Calculated properties

Formula	Symmetry	Method	Remark	Density of states N(E) averaged over approximately EF ± 0.4 eV [states/eV per atom]
V2MgO4	I4_1/amd, No. 141	r2SCAN	not the ground state; doubtful: the cell's symmetry or starting geometry may have kept it from a lower structure	0.513